Simulation summary

crystal & symmetry & functional & sizes of spin moments (with spin-orbit coupling, V) [μB] \\
\hline
triclinic V2IBr5 & P1, triclinic & r2SCAN+U+rVV10 & 1.81 \\